Computed values

- trigonal ordered Ge<sub>0.5</sub>Si<sub>0.5</sub>N (#156): WC calculated minimum direct energy gap 1.404 eV
- orthorhombic Pt<sub>2</sub>CoFe (#65): PET-OMat-S (machine-learned potential) bulk elastic modulus 136 GPa
- rhombohedral NbZr<sub>3</sub>C<sub>4</sub> (#166), (0001) in-plane biaxial strain of -1%: LDA calculated E<sub>g</sub> 0.0 eV
- RbLi3O2 (P-3m1): PBE orientationally averaged effective hole mass (harmonic average) 6.512 m₀
- rhombohedral PbSiAs<sub>2</sub> (#160): r2SCAN+rVV10 (remark: doubtful: it includes the strain energy of another functional's geometry) formation energy per atom 0.1 eV per atom
- rhombohedral Mn<sub>2</sub>BiSbO<sub>6</sub> (#146), (0001) in-plane biaxial strain of +0.75%: PBEsol cell volume per atom 12 Å³/atom
- MnI2 (C2/m), +3.6% uniaxial strain along [010], other dimensions held: LDA total magnetic moment per atom 0.0 μB per atom
- ScCl3 (R-3), +1.5% biaxial strain in the (0001) plane: r2SCAN+rVV10 calculated E<sub>g</sub> 4.1 eV
- chalcopyrite ZnGeAs<sub>2</sub>, uniaxial strain ∥ [001]: -3%, transverse dimensions constant: PBE average distance from each atom to its closest neighbor 2.457 Å, minimum first-shell distance around As 2.456 Å, maximum first-shell As–neighbour separation r<sub>max</sub> 2.459 Å
- trigonal InBNSb (#156): PBE+D3(BJ) bulk elastic modulus 91 GPa
- trigonal CrMoS<sub>2</sub>Se<sub>2</sub> (#156), (0001) in-plane biaxial strain of -2.4%: HSE03 calculated E<sub>g</sub> 0.8 eV
- rhombohedral Bi<sub>2</sub>Sb<sub>2</sub>S<sub>3</sub>Se<sub>3</sub> (#160), pressure: 2 GPa: PET-OMat-S+D3(BJ) (machine-learned potential) cell volume per atom 25 Å³/atom